Calculations on a surface Hf atom (bonded to 6 O, and to S of the adsorbate; 1.8 Å below the adsorbate-free surface's top heavy atom) beside intact adsorbed EtSH on hydroxyl-covered monoclinic HfO₂(1̄11) with OH densities of 2.3 nm⁻² (terminal) and 2.3 nm⁻² (bridging) (adsorbate coverage of 0.76 per nm²) with r2SCAN+rVV10 yield a length of the shortest hafnium–oxygen bond of 2.05 angstrom, a maximum Hf–O bond length of 2.24 angstrom and a hafnium–sulfur bond distance to the adsorbate of 2.81 angstrom.